Simulation summary

## Ti2AlC (P63/mmc), Ni on C's site
DFT-r2SCAN results
Ni magnetic moment: 0 μB
relaxation volume: 4.0 Å^3
minimum Ni-Al distance: 2.21 angstrom
minimum Ni-Ti distance: 2.67 angstrom